{"compound": "H2 O6 S1 Ti1", "space_group": "P1̄", "system": "gap: G0W0", "method": "G0W0 from r2SCAN", "computed lowest direct QP bandgap (G0W0, before subtracting the exciton binding energy) [eV]": 5.89}